Crystal & Symmetry & Case & Functional & Remark & Result \\
\hline
SrHgO$_2$ (strontium mercury oxide) & - & (11$\bar{2}$0) thin film, thickness t ≈ 12 Å & PBEsol & - & computed band-gap energy 2.03 eV \\
intermetallic V$_3$Mo$_2$Cr$_4$(10$\bar{1}$0) & P$\bar{3}$m1, trigonal & 7.2 Å thick film & PBEsol & - & E$_{surf}$ 3.56 J m⁻² \\
intermetallic MnIr$_2$Ni$_6$(001) & P$\bar{1}$, triclinic & 5.4 Å thick film & PBEsol & not the ground state & work function 4.63 eV \\
intermetallic Y$_3$Rh$_2$AgIn$_3$ & P$\bar{6}$2m, hexagonal & $\mathrm{Pb_{In}}$, with 16.7% lead & WC & - & density of electronic states g(E) within roughly 0.4 eV on either side of the Fermi level 0.584 states/eV per atom \\
intermetallic Ti$_4$TaAl$_5$ & P2/m, monoclinic & - & r²SCAN & - & density of electronic states g(E) within roughly 0.4 eV on either side of the Fermi level 0.714 states/eV per atom \\
RbNaSe (rubidium sodium selenide) & P4/nmm, tetragonal & $\mathrm{O_{i}}$[0], 24 atoms per supercell, pure elements as reference & MACE-MPA-0 (machine-learned potential) & - & defect formation energy -1.17 eV \\
Na1 O2 Rb5 Te1 & P4/mmm, tetragonal & $\mathrm{Cl_{Te}}$, site fraction 1/4 & HSE06 & - & highest spin magnetic moment among all atomic sites 0.008 μ_B \\
Sn$_3$ZnO$_4$ (tin zinc oxide) & Pm, monoclinic & - & HSE06 & - & computed band-gap energy 1.25 eV \\
Cu1 Hg1 I1 S1 & Pna2$_1$, orthorhombic & $\mathrm{S_{i}}$[0], cell size N$_{atoms}$ = 32 & r²SCAN & - & maximum atomic displacement in the host lattice 1.210 angstrom \\
Pu2Rh2In & P4/mbm & (100) surface, 3.7 Å film & r²SCAN & - & E$_{surf}$ 1.20 J m⁻² \\
VWO$_4$ (vanadium tungsten oxide) & I4$_1$md, tetragonal & - & r²SCAN & - & formation energy -2.38 eV per atom \\
ordered Zr$_{0.75}$Ti$_{0.25}$N & I4/mmm, tetragonal & $\mathrm{Va_{Zr}}$[0] (site 1 of 2), cell size N$_{atoms}$ = 32 & HSEsol & - & density of electronic states g(E) within roughly 0.4 eV on either side of the Fermi level 0.269 states/eV per atom \\